Q: What does transition-state theory on rev-vdW-DF2//r2SCAN+rVV10 (no better than guessing on published processes) give for the initial uptake of MoOF4 with no inhibitor on amorphous MoO3 with 4.1 OH per nm² (a model of molybdenum's native oxide) versus amorphous SiO2 with 4.1 OH per nm² (precursor at 10 Pa) (remark: this method missed its lab check on sticking probabilities; first steps on ideal surfaces, not a film's selectivity; one patch of a glass that a learned potential made; the slab has a lower form; this approach missed its lab check on selectivity; uptake on oxidised Mo is rough)?
A: The decimal log of the ratio of uptake rates on oxidized Mo and on SiO2 at 250 °C is -2.8, the decimal log of the ratio of uptake rates on oxidized Mo and on SiO2 at 400 °C is -1.7 and the decimal log of the ratio of uptake rates on oxidized Mo and on SiO2 at 550 °C is -1.1.